formula & system & method & remark & intrinsic switching field from the maximum slope of the energy path, forward [MV/cm] & intrinsic coercive field from max. dE/dP along the path, backward switching [MV/cm] \\
\hline
polar orthorhombic HfO₂ (space group 29) with cation-site Ba at 3.12% and compensating O vacancies on 1.56% of the O sublattice & (001) film at -2% biaxial strain, one quasi-random Hf31BaO63 cell, uniform polarization reversal through the tetragonal structure & r2SCAN meta-GGA & the same calculation in r2SCAN+rVV10 missed its lab check; the tetragonal structure is distorted; real films switch at far lower fields & 23.7 & 11.0 \\
polar orthorhombic (Pca21) Hf₀.₅Zr₀.₅O₂ & (001) film at -3% biaxial strain, one quasi-random Hf16Zr16O64 cell, uniform polarization reversal with the polar and spacer layers swapping roles & r2SCAN+rVV10 & this method missed its lab check; real films switch at far lower fields & 16.9 & 16.8 \\
HfO₂ in the polar orthorhombic phase (space group Pca2_1, No. 29) with uncompensated V_O on 3.12% of O sites & stress-free, Hf32O62 cell, uniform polarization reversal through the tetragonal structure & r2SCAN+rVV10 & this method missed its lab check; real films switch at far lower fields & 19.0 & 19.0 \\
polar orthorhombic (Pca21) Hf0.5Zr0.5O2 with Gd on 6.25% of the cation sites and compensating vacancies on 1.56% of the O sites & (111) film at +1% biaxial strain, one quasi-random Hf15Zr15Gd2O63 cell, uniform polarization reversal with oxygen crossing the cation planes, through Pbcm & r2SCAN meta-GGA & the same calculation in r2SCAN+rVV10 missed its lab check; real films switch at far lower fields & 18.3 & 17.3 \\
HfO₂ (polar orthorhombic, No. 29) doped with Sc and Nb on 12.5% and 12.5% of the cation sites respectively & stress-free, one quasi-random Hf24Sc4Nb4O64 cell, uniform polarization reversal through the tetragonal structure & r2SCAN meta-GGA & the same calculation in r2SCAN+rVV10 missed its lab check; real films switch at far lower fields & 13.5 & 15.5 \\
wurtzite GaN with 8.33% La on the cation sublattice & stress-free, one quasi-random Ga44La4N48 cell, uniform polarization reversal through the layered hexagonal structure & r2SCAN meta-GGA & the same calculation in r2SCAN+rVV10 missed its lab check; real films switch at far lower fields & 33.7 & 33.4 \\
polar orthorhombic HfO₂ (space group 29) with cation-site Sr at 3.12% and compensating O vacancies on 1.56% of the O sublattice & (001) film at -2% biaxial strain, one quasi-random Hf31SrO63 cell, uniform polarization reversal with oxygen crossing the cation planes, through Pbcm & DFT-LDA & the same calculation in r2SCAN+rVV10 missed its lab check; real films switch at far lower fields & 23.6 & 21.6 \\
polar orthorhombic (Pca21) ZrO2 & (001) film at -2% biaxial strain, uniform polarization reversal through the tetragonal structure & r2SCAN+rVV10 & this method missed its lab check; real films switch at far lower fields & 11.9 & 12.0 \\